Compound, Symmetry, Method, Result
Ta3Hf3N, No. 227, DFT (r2SCAN), Hf–N nearest-neighbor distance 2.33 angstrom; nearest-neighbour spacing d(Ta–Ta) 2.72 angstrom
MoFeF5, No. 15, r2SCAN+U, mh* along b 7.2 mₑ; hole effective mass along [001] 11 mₑ